## (0001) face of ruthenium with 25% of its hcp hollows filled by oxygen in a 2×2 superstructure, surface Ru atom (bonded to 9 Ru, and to 2 C and Co of the adsorbate; 1.0 Å below the adsorbate-free surface's top heavy atom) beside reacted dicobalt hexacarbonyl tert-butylacetylene (split into C12H9Co2O6 (on O and Ru) and H (on Ru)), coverage 0.57 per nm²
r²SCAN ΔSCF on r²SCAN+rVV10 geometries results
remark: its lab check passed, but had no case like this; other products may be lower
Ru 3d5/2 core-level binding energy relative to E_F (calibrated against one experimental peak): 279.98 eV
Ru 3d5/2 relative binding energy (substrate line set to zero): -0.01 eV
initial-state part of BE(Ru 3d5/2) − BE(substrate Ru 3d5/2): 0.00 eV
final-state contribution to the Ru 3d5/2 core-level shift relative to the substrate peak: -0.01 eV